Compound & Symmetry & Theory & O–neighbour distance averaged over the 4 closest atoms [Å] \\
\hline
Mg4SO3 & Amm2, orthorhombic & r2SCAN & 2.021 \\